First-principles data

HSE12s gives GeSiC2 (R3m) a calculated smallest direct gap of 2.910 eV.